At the r2SCAN+rVV10 level, a C atom (in C7H9; bonded to 2 H and 2 C) of the adsorbed product of the step Ru(EtCp)2 → Ru(EtCp)* + EtCp* on clean Ru(0001) (coverage 0.99 × 10¹⁴ cm⁻²) (remark: the product may have lower forms) shows a shortest C–H bond length of 1.10 Å, a C-H bond length (max) of 1.14 Å, a smallest bond length d(C–C) of 1.50 Å, an upper end of the C–C bond-length range of 1.52 Å and a vertical position with respect to the top non-H surface atom prior to adsorption of 2.7 Å.

According to r2SCAN+rVV10, a C atom (in C2H5Zn; bonded to 2 H, C and Zn) of the adsorbed product of the step O-H* + ZnEt2 → O-ZnEt* + C2H6 on hydroxylated (0001) slab of hexagonal La2O3 (OH coverage: 10.0 nm⁻²) (coverage 0.83 × 10¹⁴ cm⁻²) (remark: one of several forms of this termination; the surface is metastable, as it has a lower form; the product may have lower forms) has a shortest C–H bond length of 1.09 Å, a C-H bond length (max) of 1.10 Å, a bonded C–C distance of 1.54 Å, a C–Zn bond length of 1.97 Å and a vertical position with respect to the top non-H surface atom prior to adsorption of 2.9 Å.

According to r2SCAN+rVV10, a C atom (in C9H17N2Zr; bonded to 3 H and N; one of 4 alike) of the adsorbed product of the step ZrCp(NMe2)3 → Zr(C5H5)(NMe2)2* + NMe2* on unfunctionalized (10-10) face of ZnO in the wurtzite structure (coverage 0.75 × 10¹⁴ cm⁻²) (remark: the product may have lower forms) has a shortest C–H bond length of 1.08 Å, a C-H bond length (max) of 1.10 Å, a C–N bond length of 1.47 Å and a vertical position with respect to the top non-H surface atom prior to adsorption of 2.7 Å.

At the r2SCAN+rVV10 level, a C atom (bonded to 3 H and C; one of 2 alike) of intact adsorbed acetone on HfO2(-111) (monoclinic, fluorinated, F coverage 18.3 nm⁻²) (coverage 0.76 × 10¹⁴ cm⁻²) (remark: the surface is metastable, as it has a lower form; a bond of the surface opens) shows a shortest C–H bond length of 1.09 Å, a C-H bond length (max) of 1.10 Å, a bonded C–C distance of 1.48 Å and a vertical position with respect to the top non-H surface atom prior to adsorption of 1.4 Å.